The reaction Cl* + Hf(NEtMe)4 → NEtMe* + HfCl(NEtMe)3 (Hf(NEtMe)4 = tetrakis(ethylmethylamido)hafnium) on β-Si3N4(0001) surface with 6.0 Cl atoms and 6.0 NH groups per nm² (A = 1.50 nm² per cell) was studied in r2SCAN+rVV10 (remark: this method missed its lab check on barriers), where its reaction barrier from the adsorbed state equals 2.42 eV and its saddle-point energy relative to the isolated reactants equals 1.75 eV.
Within rev-vdW-DF2//r2SCAN+rVV10, the reaction HfCl4 → HfCl3* + Cl* at a full inhibitor layer of (dimethylamino)trimethylsilane (bound by SiMe3(NMe2) + H* → SiC3H9* + C2H7N; 2.8 per nm²) on OH-terminated wz-CoO(0001), 5.7 bridge-bonded OH per nm², a model for cobalt's native oxide (A = 1.40 nm² per cell) (remark: not checked against measurements; this method nearly closes the oxide's gap) is found to have a saddle-point energy relative to the isolated reactants of 1.34 eV, a reaction barrier from the adsorbed state of 1.63 eV and a change in transition-state energy on inhibition, inhibited minus uninhibited, most favourable site on each surface of 3.68 eV.
The reaction NiCp2 → NiC10H10* (in which the surface's Si-Si bond parts; NiCp2 = bis(cyclopentadienyl)nickel) on Si(100)-(2×1), with one H on each dimer atom (1.18 nm² cell) was studied in rev-vdW-DF2//r2SCAN+rVV10 (remark: r2SCAN+rVV10 missed its lab check on barriers; a spin crossing wasn't calculated; its electronic state is in doubt), where its reaction barrier from the adsorbed state equals 1.43 eV and its saddle-point energy relative to the isolated reactants equals 0.95 eV.
MoO2Br2 adsorbed on bare W(110) slab (A = 1.13 nm² per cell) was studied in r2SCAN+rVV10 (remark: a lower, reacted state exists), where its adsorption energy for molecular (undissociated) adsorption, negative if favorable equals -5.62 eV.